DFT results

ZnRuCoNb in F-43m, no. 216 by r2SCAN => largest spin moment within a sphere 0.95 μB
Au3V12Si in Pmmm, no. 47 by r2SCAN => largest spin moment within a sphere 1.21 μB, best other order less best altermagnet -6.6 meV per magnetic atom
UHTeI in R3m, no. 160 by r²SCAN+rVV10 => largest spin moment within a sphere 1.81 μB
Ga2CoF9 in C2/m, no. 12 by r²SCAN+U => largest spin moment within a sphere 3.16 μB
CrLa2BaO5 in Immm, no. 71 by r²SCAN+U => largest spin moment within a sphere 2.93 μB
RuCdTeO6 in P-31c, no. 163 by r2SCAN => largest spin moment within a sphere 1.13 μB
PaMgLi2Te4 in P2/m, no. 10 by r²SCAN+rVV10 => largest spin moment within a sphere 0.87 μB
Ga2CoSc8 in C2/m, no. 12 by r2SCAN => largest spin moment within a sphere 1.23 μB
Ru2CoNb in Amm2, no. 38 by r2SCAN => largest spin moment within a sphere 1.55 μB, best other order less best altermagnet -17 meV per magnetic atom
CrO2H in R3m, no. 160 by r²SCAN+U+rVV10 => largest spin moment within a sphere 2.42 μB
NpBi2Cs2S6 in C2/m, no. 12 by r²SCAN+rVV10 => largest spin moment within a sphere 2.94 μB
Co2NiTe4 in C2/m, no. 12 by r2SCAN => largest spin moment within a sphere 0.49 μB